First-principles data

Compound  System  Functional  Remark  Gibbs energy of reaction at 25 °C [kJ/mol]
reaction of H$_{2}$O$_{2}$ with Ge(OH)(GeH$_{3}$)$_{3}$ in water to give H$_{2}$O and Ge(OOH)(GeH$_{3}$)$_{3}$  1 M in pure H2O, no dissociation, no explicit solvent waters  ωB97M-V/C-PCM//B3LYP-D4  checked against only a few measurements  3.7